DFT results

HSE06 run on Ba2WCuO6 (space group I4/mmm), +1% biaxial strain in the (001) plane finished: max. atomic spin moment m_s = 0.781 μB